According to r2SCAN meta-GGA, Ag$_3$Au$_4$Ga$_4$ (space group P$\bar{1}$) has a real permittivity ε′ at 633 nm of -18 and an ε$_2$ at 633 nm of 18. According to r2SCAN meta-GGA, CaCuAu (space group P$\bar{6}$m2) has a real permittivity ε′ at 633 nm of -8.1 and an ε$_2$ at 633 nm of 8.2. At the r2SCAN meta-GGA level, SrAu4GaAl8 (space group P4mm) shows a real permittivity ε′ at 633 nm of -3.5 and an ε$_2$ at 633 nm of 6.9. According to r2SCAN meta-GGA, Cu$_2$AgAu$_4$ (space group Pbam) has a real permittivity ε′ at 633 nm of -10 and an ε$_2$ at 633 nm of 9.5. According to r2SCAN meta-GGA, Sc$_3$GeC (space group Pm$\bar{3}$m) has a real permittivity ε′ at 633 nm of 7.6 and an ε$_2$ at 633 nm of 15. According to r2SCAN meta-GGA, LiCu$_2$Ge (space group Fm$\bar{3}$m) has a real permittivity ε′ at 633 nm of -4.0 and an ε$_2$ at 633 nm of 1.2. According to r²SCAN+rVV10, diindium sulfide (In$_2$S) (space group P31m) has a real permittivity ε′ at 633 nm of 1.5 and an ε$_2$ at 633 nm of 24. At the r2SCAN meta-GGA level, SrRhIrAs$_2$ (space group I$\bar{4}$m2) shows a real permittivity ε′ at 633 nm of 4.5 and an ε$_2$ at 633 nm of 11.